compound; symmetry; case; method; remark; result; lab value
Mg1 O4 Si1 Zn1; No. 74; gold dopant on a magnesium site, 1 of 4 replaced; AM05; doubtful: the moment doesn't fit the electron count, so bands are partly filled on this k-mesh; "computed maximum gap around the Fermi energy 2.007 eV; computed energy gap between occupied and unoccupied states 0.000 eV"; -
SnSiC2; P-4m2; -; GGA-PBE; -; "theoretical density 5.382 g/cm³; mean distance to the closest neighbouring atom 1.996 angstrom; Si–neighbour distance averaged over the 4 closest atoms 1.940 angstrom; Sn–neighbour distance averaged over the 4 closest atoms 2.163 angstrom"; -
(101̄0)-oriented Co2 Rh1 surface; No. 164; 11.3 Å thick film; RPBE; -; net spin moment 1.40 μB/atom; -
Hf1 In5 Mg1 O12 Sc1; No. 5; -; DFT-LDA; doubtful: it includes the strain energy of another functional's geometry; formation energy per atom -2.31 eV/atom; -
C49 TiSi2; Cmcm; (001) surface, 9.0 Å film; MACE-MPA-0 (machine-learned potential); -; specific surface energy 1.90 J m⁻²; -
Ge1 Si5 W3; No. 42; aluminum dopant on a silicon site (next to 3 Ge, 2 Si and 5 W), 1 of 15 replaced; r²SCAN; -; electronic DOS in a window of about ±0.4 eV centered on the Fermi energy 0.158 states/eV per atom; -
cuprite (Cu₂O); -; neutral oxygen vacancy, 24-site supercell; GGA-PBE; -; "mean outward relaxation of the nearest neighbours around the defect -0.327 angstrom; largest displacement magnitude among host-lattice atoms 0.327 angstrom"; -
Hf1 O2; No. 29; neutral hafnium vacancy, 24-atom cell, Hf-rich growth conditions; r²SCAN; -; formation enthalpy 17.15 eV; -
ZrNbZn2; Amm2; (010) surface, 6.3 Å film; optB88-vdW; -; electron work function 3.24 eV; -
(001)-oriented Cd1 O3 Sn1 surface; No. 12; 7.2 Å thick film; GGA-PBE; -; "mean distance to the closest neighbouring atom 2.071 angstrom; film thickness measured between the outermost atomic centers 7.150 angstrom; shortest interatomic distance d_min 2.042 angstrom"; -
Cl6 Ga1 Li1 Pd1; No. 163; cobalt dopant on a gallium site, 1 of 4 replaced; vdW-DF; -; electronic DOS in a window of about ±0.4 eV centered on the Fermi energy 0.527 states/eV per atom; -
S1 Te2 Zn3; No. 119; -; Stillinger-Weber (force field); without LO-TO splitting; highest phonon wavenumber at q = 0 (without LO–TO splitting) 414 1/cm; -
Ge3 Si2 Sn1; No. 44; -; HSE06@PBE; -; computed bandgap 0.80 eV; -
Al1 Hf2 Ni2; No. 127; -; r²SCAN; doubtful: it includes the strain energy of another functional's geometry; formation energy per atom -0.60 eV/atom; -
(112̄0)-oriented Au1 Ge2 Sb1 Te5 surface; No. 156; 6.3 Å thick film; DFT-LDA; doubtful; electronic DOS in a window of about ±0.2 eV centered on the Fermi energy 0.253 states/eV per atom; -
C15 HfMo₂; -; rhenium dopant on a molybdenum site, 1 of 16 replaced; revPBE; -; electronic DOS in a window of about ±0.4 eV centered on the Fermi energy 0.557 states/eV per atom; -
K1 S3 Ta1; No. 160; -; GGA-PBEsol; doubtful: the gap is so narrow that the bands may be inverted; orientationally averaged effective hole mass (harmonic average) 0.657 m_0; -
As2 In4 P1 Sb1; No. 38; tin dopant on an arsenic site, doped with 12.5% tin; GGA-PBE; -; computed energy gap between occupied and unoccupied states 0.000 eV; -
Ge3 Hf4 Ni4 Si1; No. 215; -; MACE-MPA-0 (machine-learned potential); -; "Voigt–Reuss–Hill shear modulus 75.29 GPa; E_VRH 194.1 GPa; highest Gamma-point phonon wavenumber of the calculated cell 310.3 1/cm; mixing enthalpy with respect to F4̄3m HfNiSi and F4̄3m HfNiGe 1.193 meV atom⁻¹"; -
CSi3; P2/m; -; revTPSS; -; electronic DOS in a window of about ±0.4 eV centered on the Fermi energy 0.162 states/eV per atom; -
Mo1 Se2 Te2 W1; -; ultrathin sheet; PW91; -; E_vac − E_CBM 3.54 eV; -
(001)-oriented O3 Sb2 surface; No. 56; 10.8 Å thick film; HSE; -; E_vac − E_VBM 6.02 eV; -
SnO2; P3221; -; HSE06@PBE; -; computed Eg^dir 3.419 eV; SnO2 (P42/mnm): band gap = 3.5 eV (n-type electrode)
Al1 O6 Sc1 Y2; No. 187; neutral oxygen vacancy (next to 3 Sc), supercell size: 30 atoms, reference: pure elements; GGA-PBEsol; -; formation enthalpy 6.35 eV; -